Computed values

When a C atom (in C9H17N2Zr; bonded to 3 H and N; one of 4 alike) of the adsorbed product of the step O-H* + ZrCp(NMe2)3 → O-Zr(C5H5)(NMe2)2* + HNMe2 on surface-hydroxylated m-ZrO$_{2}$($\bar{1}$11) (4.5 OH_br/nm²) (areal coverage of 0.75 per square nanometer) is calculated with r²SCAN ΔSCF on r²SCAN+rVV10 geometries (remark: its lab check passed, but had no case like this; the product may have lower forms), the C 1s binding energy (referenced to the vacuum level of the adsorbate-free surface, calibrated to one measured line) is 290.01 eV. When a C atom (in C13H17HfO; bonded to H, 2 C and Hf; one of 8 alike) of the adsorbed product of the step O-H* + Hf(MeCp)2Me(OMe) → O-Hf(MeCp)2(OMe)* + CH4 on SiO$_{2}$(101) (α-cristobalite, single SiOH: 4.9 nm⁻²) (areal coverage of 0.61 per square nanometer) is calculated with HSE06 ΔSCF on r²SCAN+rVV10 geometries (remark: its lab check passed, but had no case like this; the product may have lower forms), the C 1s binding energy (referenced to the vacuum level of the adsorbate-free surface, calibrated to one measured line) is 290.20 eV.